Computed values

tungsten oxytribromide (P-1) by r2SCAN+rVV10 => atomic volume 24.9 Å^3/atom
SbTeCl (Pmn21) by r2SCAN+rVV10 => ΔHf -0.49 eV atom⁻¹
rhombohedral arsenic telluride by r2SCAN+D4 => magnetization M 0.00 μ_B/atom
Al3PdBa (I4mm), wavelength: 633, thickness: 10 by PBEsol, for the best-conducting or the mean polarisation => lowest plasmon energy ħω_p (highest-conductivity or averaged polarization) 11.43 eV
Ni5TiKTe2 (P4/mmm) by r2SCAN+rVV10 => magnetization M 0.00 μ_B/atom
CdAsS3 (C2/m) by r2SCAN+rVV10 => magnetization M 0.00 μ_B/atom
lanthanum oxytelluride (I4/mmm) by G₀W₀@r2SCAN => lowest direct r2SCAN+G0W0 bandgap 3.94 eV, energy difference between the lowest direct and fundamental quasiparticle gaps (G₀W₀, r²SCAN starting point) 0.59 eV
Al8Be4Y (I4/mmm) by r2SCAN meta-GGA => ΔHf -0.03 eV atom⁻¹
Co4ScYSi2B2 (P4/mmm) by PBEsol with the coupling to phonons => Sommerfeld coefficient 16.89 mJ/(mol K²)
SrO2C2N2 (Fdd2) by at 0 K, r2SCAN => largest linear electro-optic coefficient at constant strain 1.52 pm/V, maximum clamped electro-optic figure of merit n³r 6.0 pm/V, maximum clamped EO figure of merit n³r/εr (εr in the field direction) 1.09 pm/V
BiMgBaCl (P4/nmm) by r2SCAN+rVV10 => atomic volume 31.0 Å^3/atom
IrI2Cl (C2/m) by HSE06 hybrid DFT => computed minimum direct band gap 2.38 eV
orthorhombic CsCaI3 (Pnma) by r2SCAN+rVV10 => pressure coefficient of the mean refractive index 34.75 10⁻³ per GPa, highest photoelastic stress coefficient 11.7 per TPa, largest longitudinal-mode acousto-optic figure of merit 38.03 10⁻¹⁵ s³/kg, maximum Brillouin figure of merit n⁷p²/(ρv) 348.2 10⁻⁹ m² s/kg
VNiP (Pnma) by r2SCAN meta-GGA => density 6.79 g/cm^3
Cs2HfI6 (P-3m1) by r2SCAN+rVV10 => mh* along the heaviest direction 1.55 mₑ, vertical energy spacing from the valence band edge to the next band below 0.21 eV, minimum interband spacing to the next-higher band over near-edge electron states 0.00 eV, smallest separation ΔE_min to the next band for near-edge hole states 0.00 eV, magnitude of the exchange splitting of the conduction band edge 0.00 eV, energy separation between the VBM and the opposite-spin valence band edge 0.00 eV
Ir2LuB2 (I4/mmm), wavelength: 633, thickness: 10 by PBEsol, from the optical spectrum => free-carrier plasma frequency ωp 5.51 eV
MgZr2S3 (P-3m1) by r2SCAN meta-GGA => avg. imaginary dielectric constant from band-to-band transitions (800–2500 nm) 9.8, volume-normalized absorption cross-section of a small spherical particle in water, averaged over λ = 700–1350 nm 9.3 μm² per μm³, volume-normalized absorption cross-section of a small spherical particle in water, averaged over λ = 400–700 nm 27.5 μm² per μm³
Zn3Te2I2 (Pmn21) by r2SCAN+D4 => computed E_gap 1.56 eV
rhenium(V) oxide (Cmmm) by DFT (PBEsol) => ρ(300 K) 7.7 μΩ cm
MoNaO3F (P21/m) by HSE06 hybrid DFT (remark: without LO-TO splitting) => highest-frequency Γ mode without LO–TO splitting 1051 1/cm
KTlTe3 (Imm2) by r2SCAN+rVV10 => atomic volume 34.9 Å^3/atom
Cs2OsO4 (I-42d) by r2SCAN meta-GGA => atomic volume 26.9 Å^3/atom
Mo3CsS3 (P63/m) by DFT (PBE) => density 4.92 g/cm^3, E_coh 4.97 eV atom⁻¹
Sr2TaTcO6 (Fm-3m) by r2SCAN meta-GGA => spectral width of the transparent region above the lowest plasmon frequency 1.80 eV, energy width of the hyperbolic regime 0.00 eV, metric chroma (C*) 6, CIELAB lightness 41, colour coordinate a* -1, colour coordinate b* -6
Bi3Pt2Mg (R3m) by r2SCAN meta-GGA => density 11.73 g/cm^3, ΔE vs. competing phases 55 meV per atom, E_coh 3.71 eV atom⁻¹, N(EF) 0.35 per eV per atom
Y2PtZn (Fm-3m), wavelength: 633, thickness: 10 by PBEsol, from the optical spectrum => free-carrier plasma frequency ωp 3.85 eV
SnLa2S4 (I-42d) by HSE06 with spin-orbit coupling => difference between the direct and fundamental band gaps (HSE06+SOC) 0.44 eV, decrease in the HSE06 bandgap on including SOC 0.03 eV
Ir2RhLuB2 (Cmmm) by r2SCAN+rVV10 => density 14.60 g/cm^3, ΔE vs. competing phases 5 meV per atom, E_coh 7.11 eV atom⁻¹, N(EF) 0.31 per eV per atom
Cr3Sc2Si4 (Pnma) by r2SCAN meta-GGA => magnetization M 0.00 μ_B/atom
lithium magnesium orthosilicate (I-4), temperature: 300, bands: hse06, doping: 20 by Boltzmann transport with scattering in proportion to the density of states (r2SCAN's bands fitted to HSE06's, without spin-orbit coupling) => Seebeck coefficient at 300 K and an electron concentration of 10²⁰ cm⁻³ with a scattering rate proportional to the density of states -45 μV K⁻¹, thermoelectric power for 10²⁰ holes/cm³ at 300 K in the DOS scattering model 378 μV K⁻¹
β-zinc oxalate by r2SCAN meta-GGA => ion-clamped dielectric constant 3.07
Rh4RuSr2B4 (Fmmm) by r2SCAN meta-GGA => logarithmic average phonon frequency ω_log in r2SCAN 17.8 meV, λL (clean limit, r2SCAN) 80 nm, clean-limit coherence length (r2SCAN) 34 nm, Fermi-surface variation of the superconducting energy gap Δ calculated with r2SCAN 97 %, electron–phonon coupling constant times mean square phonon energy in r2SCAN 803 meV²